DFT results

We ran r2SCAN meta-GGA on an In atom (bonded to 4 O; to 5 O without the defect; 3.78 Å from the defect) at an O vacancy (charge 0; the missing O was bonded to 1 In, 1 Ga and 1 Zn; nearest metals Ga at 1.4 Å, Zn at 1.8 Å, In at 2.2 Å, Zn at 3.0 Å and In at 3.5 Å) in a-InGaZnO₄ at a low density of 5.24 g/cm³ (remark: not checked against measurements; a learned potential made the glass; with the core hole its sign may differ) and found that its In 1s XPS binding energy shift (initial-state approximation) referenced to the mean of all In sites in the defect-free film is 0.21 eV and its ΔEB(In 1s, initial state) with respect to the same site in the defect-free cell is 0.19 eV. When an In atom (bonded to 5 O; 2.75 Å from the defect) at interstitial H (charge +1; as a hydroxyl; nearest metals Zn at 2.5 Å, Zn at 2.5 Å, In at 2.8 Å, In at 2.9 Å and In at 3.1 Å) in indium zinc oxide (amorphous, 1 In per 1 Zn) is calculated with r2SCAN meta-GGA (remark: not checked against measurements; a learned potential made the glass; without the cell's charged background, about 0.2 eV higher per unit of positive charge; with the core hole its sign may differ), the In 1s XPS binding energy shift (initial-state approximation) referenced to the mean of all In sites in the defect-free film is 0.63 eV and the ΔEB(In 1s, initial state) with respect to the same site in the defect-free cell is 0.00 eV. We ran r2SCAN meta-GGA on an In atom (neighbours O at 2.03, 2.04, 2.07 and 2.08 Å; nearest metal Ga at 3.01 Å; 2.4 Å from the defect) at an O vacancy (charge +2; the missing O was bonded to 2 In and 1 Zn; nearest metals In at 2.3 Å, In at 2.4 Å, Zn at 2.8 Å, In at 2.8 Å and In at 3.1 Å) in amorphous In-Ga-Zn oxide (In:Ga:Zn = 2:1:2) (remark: not checked against measurements; a learned potential made the glass; without the cell's charged background, about 0.2 eV higher per unit of positive charge; with the core hole its sign may differ) and found that its In 1s XPS binding energy shift (initial-state approximation) referenced to the mean of all In sites in the defect-free film is 0.33 eV and its ΔEB(In 1s, initial state) with respect to the same site in the defect-free cell is 0.59 eV. We ran r2SCAN meta-GGA on an In atom (bonded to 6 O; 3.66 Å from the defect) at an O vacancy (charge +2; the missing O was bonded to 2 In, 1 Ga and 1 Zn; nearest metals Zn at 1.9 Å, In at 2.3 Å, In at 2.5 Å, Ga at 2.5 Å and Ga at 3.6 Å) in a-InGaZnO (In:Ga:Zn = 10:1:1) (remark: not checked against measurements; a learned potential made the glass; without the cell's charged background, about 0.2 eV higher per unit of positive charge; with the core hole its sign may differ) and found that its In 1s XPS binding energy shift (initial-state approximation) referenced to the mean of all In sites in the defect-free film is 0.00 eV and its ΔEB(In 1s, initial state) with respect to the same site in the defect-free cell is 0.06 eV. We ran r2SCAN meta-GGA on an In atom (bonded to 5 O; to 6 O without the defect; 2.77 Å from the defect) at an O vacancy holding two H (charge +2; as one H on metal and a hydroxyl; the missing O was bonded to 3 In and 1 Zn; nearest metals In at 2.0 Å, Zn at 2.1 Å, In at 2.3 Å, In at 2.7 Å and Ga at 3.1 Å) in a-InGaZnO (In:Ga:Zn = 4:2:3) (remark: not checked against measurements; a learned potential made the glass; without the cell's charged background, about 0.2 eV higher per unit of positive charge; with the core hole its sign may differ) and found that its In 1s XPS binding energy shift (initial-state approximation) referenced to the mean of all In sites in the defect-free film is 0.27 eV and its ΔEB(In 1s, initial state) with respect to the same site in the defect-free cell is 0.47 eV. We ran r2SCAN meta-GGA on an In atom (bonded to 5 O; 3.53 Å from the defect) at interstitial H (charge +1; as a hydroxyl; nearest metals In at 2.8 Å, Ga at 2.9 Å, In at 2.9 Å, In at 3.1 Å and In at 3.1 Å) in indium gallium oxide (amorphous, 3 In per 1 Ga) (remark: not checked against measurements; a learned potential made the glass; includes a lasting rearrangement of the glass; without the cell's charged background, about 0.2 eV higher per unit of positive charge; with the core hole its sign may differ) and found that its In 1s XPS binding energy shift (initial-state approximation) referenced to the mean of all In sites in the defect-free film is 0.09 eV and its ΔEB(In 1s, initial state) with respect to the same site in the defect-free cell is 0.08 eV. We ran r2SCAN meta-GGA on an In atom (bonded to 6 O; 3.92 Å from the defect) at an O vacancy holding one H (charge +1; as H on metal; the missing O was bonded to 3 In and 1 Zn; nearest metals Zn at 1.9 Å, In at 2.1 Å, In at 2.2 Å, In at 2.4 Å and In at 3.6 Å) in a-InGaZnO (In:Ga:Zn = 4:1:1) (remark: not checked against measurements; a learned potential made the glass; without the cell's charged background, about 0.2 eV higher per unit of positive charge; with the core hole its sign may differ) and found that its In 1s XPS binding energy shift (initial-state approximation) referenced to the mean of all In sites in the defect-free film is -0.07 eV and its ΔEB(In 1s, initial state) with respect to the same site in the defect-free cell is 0.15 eV. When an In atom (neighbours O at 2.12, 2.12, 2.20 and 2.20 Å; H at 1.84 Å; nearest metal Ga at 3.19 Å; 1.84 Å from the defect) at an O vacancy holding two H (charge +2; as one H on metal and a hydroxyl; the missing O was bonded to 2 In, 1 Ga and 1 Zn; nearest metals In at 2.0 Å, In at 2.2 Å, Ga at 2.2 Å, Zn at 2.9 Å and Ga at 3.4 Å) in amorphous In-Ga-Zn oxide (In:Ga:Zn = 3:1:2) is calculated with r2SCAN meta-GGA (remark: not checked against measurements; a learned potential made the glass; without the cell's charged background, about 0.2 eV higher per unit of positive charge; with the core hole its sign may differ), the In 1s XPS binding energy shift (initial-state approximation) referenced to the mean of all In sites in the defect-free film is 0.67 eV and the ΔEB(In 1s, initial state) with respect to the same site in the defect-free cell is 0.61 eV.